DFT results

| Compound | Space group | Case | Theory | Result |
|---|---|---|---|---|
| AgCo4Hf | F-43m | Ni_{Co}, 1 in 16 | DFT-PBEsol | substitutional energy -0.3 eV |
| (100)-oriented As2BaFeRh surface | I-4m2 | 4.0 Å film | HSE12 | magnetization M 0.7 Bohr magnetons per atom |
| As2Ga2InN | Imm2 | Si_{Ga} (next to 4 As), 25% Si | DFT (LDA) | electronic DOS in a window of about ±0.4 eV centered on the Fermi energy 0.189 states/eV per atom |
| Au2CuTa | - | (110)-oriented slab, about 8 Å thick, with Li for the outermost Au | DFT-PBEsol | electron work function 3.5 eV |